Simulation summary

Calculations on LiNbO3-type ZnSnO3 (space group R3c, no. 161) (under uniaxial strain of +4.5% in the [1-100] direction) with PBEsol yield a volume of 11.4 Å3/atom. Calculations on rhombohedral PdAuO2 (space group R-3m, no. 166) with LDA yield a volume of 13.7 Å3/atom. With LDA, we obtain for tetragonal TaP (space group I41md, no. 109) ((001) in-plane biaxial strain of -1.6%) a volume of 15.0 Å3/atom. Calculations on trigonal Au2In2Sb (space group P-3m1, no. 164) (under uniaxial strain of -4.5% in the [11-20] direction) with LDA yield a volume of 22.6 Å3/atom.